Task: estimate the LAK on r2SCAN geometries result for an O atom (bonded to 1 In, 1 Ga and 2 Zn; 3.76 Å from the defect) at interstitial H (charge -1; as a hydroxyl; nearest metals In at 2.5 Å, In at 2.6 Å, Zn at 2.6 Å, Zn at 2.7 Å and Zn at 2.7 Å) in amorphous indium gallium zinc oxide with an atomic ratio of In:Ga:Zn = 3:1:2 (remark: such values missed their lab check; a learned potential made the glass; metals trap two of the electrons, and in HSE06 such forms are almost never as stable as charge +1; includes a lasting rearrangement of the glass).
Answer: C_Q(¹⁷O) -3.81 MHz

Task: estimate the r2SCAN+rVV10 result for the reaction PCl3(g) → PCl2* + Cl* (dissociative adsorption) at two bonded surface atoms (bare Ge and bare Ge) on otherwise H-terminated Ge(110) (1.36 nm² cell).
Answer: ZPE shift of the forward reaction barrier, from the adsorbed state -0.03 eV, zero-point vibrational energy (ZPVE) correction to the TS energy, relative to the separated reactants 0.01 eV, zero-point vibrational contribution to ΔE_ads in the pre-reaction state 0.03 eV and change in the product's energy relative to the separated reactants on including ZPE 0.04 eV